First-principles data

* chalcopyrite AgGaS<sub>2</sub>: r2SCAN shear modulus (VRH average) 20.38 GPa, VRH Young's modulus 55.71 GPa, C<sub>11</sub> 92.27 GPa, C<sub>12</sub> 60.87 GPa, C<sub>13</sub> 60.50 GPa, C<sub>33</sub> 79.81 GPa [measured: shear modulus = 19 GPa, Young's modulus = 52 GPa, C11 = 87.9 GPa (chalcopyrite, Brillouin scattering), C12 = 58.4 GPa (tetragonal, single crystal, 298 K), C13 = 59.2 GPa (tetragonal, single crystal, 298 K), C33 = 75.8 GPa (tetragonal, single crystal, 298 K)]
* tetragonal AgInGeS4 (I-4): evGW0@r2SCAN theoretical bandgap 2.9 eV